Computed values

* OsIr (P-6m2), (0001) surface, slab: large: r2SCAN meta-GGA r2SCAN-calculated nitrogen adsorption energy ΔE_N -1.19 eV, r2SCAN-calculated oxygen adsorption energy ΔE_O -0.30 eV, difference in adsorption energies (N minus O) at the r²SCAN level -0.88 eV
* Mn31OsN32 (Pm-3m), (001) surface, slab: large: r2SCAN meta-GGA r2SCAN-calculated nitrogen adsorption energy ΔE_N 1.56 eV, r2SCAN-calculated oxygen adsorption energy ΔE_O 1.62 eV, difference in adsorption energies (N minus O) at the r²SCAN level -0.06 eV
* Co₃Si (Cmmm), (010) face, slab: large: r2SCAN meta-GGA r2SCAN-calculated nitrogen adsorption energy ΔE_N -0.92 eV, r2SCAN-calculated oxygen adsorption energy ΔE_O -0.29 eV, difference in adsorption energies (N minus O) at the r²SCAN level -0.64 eV
* Mn₁₅RuN₁₆ (Im3̄m), (001) face, slab: large: r2SCAN meta-GGA r2SCAN-calculated nitrogen adsorption energy ΔE_N 1.45 eV, r2SCAN-calculated oxygen adsorption energy ΔE_O 1.60 eV, difference in adsorption energies (N minus O) at the r²SCAN level -0.15 eV
* Mo₂Ru₂N (P6₃/mmc), (0001) face, slab: large: r2SCAN meta-GGA r2SCAN-calculated nitrogen adsorption energy ΔE_N -1.20 eV, r2SCAN-calculated oxygen adsorption energy ΔE_O -0.58 eV, difference in adsorption energies (N minus O) at the r²SCAN level -0.62 eV
* Ir₃B (P6₃/mmc), (0001) face, slab: large: r2SCAN meta-GGA r2SCAN-calculated nitrogen adsorption energy ΔE_N -1.11 eV, r2SCAN-calculated oxygen adsorption energy ΔE_O -0.09 eV, difference in adsorption energies (N minus O) at the r²SCAN level -1.02 eV
* MnFeAl₂ (I4/mmm), (100) face, slab: large: r2SCAN meta-GGA r2SCAN-calculated nitrogen adsorption energy ΔE_N -1.41 eV, r2SCAN-calculated oxygen adsorption energy ΔE_O -1.30 eV, difference in adsorption energies (N minus O) at the r²SCAN level -0.12 eV
* Co₅Rh₁₆Ge₇ (P4/mmm), (100) face, slab: large: r2SCAN meta-GGA r2SCAN-calculated nitrogen adsorption energy ΔE_N 0.07 eV, r2SCAN-calculated oxygen adsorption energy ΔE_O 0.60 eV, difference in adsorption energies (N minus O) at the r²SCAN level -0.53 eV
* tantalum monoboride (I4₁/amd), slab: large: r2SCAN meta-GGA (remark: −1.45 eV on another face) r2SCAN-calculated nitrogen adsorption energy ΔE_N -2.09 eV
* half-Heusler titanium cobalt antimonide, slab: large: r2SCAN meta-GGA (remark: −0.17 eV on another face) r2SCAN-calculated nitrogen adsorption energy ΔE_N -1.21 eV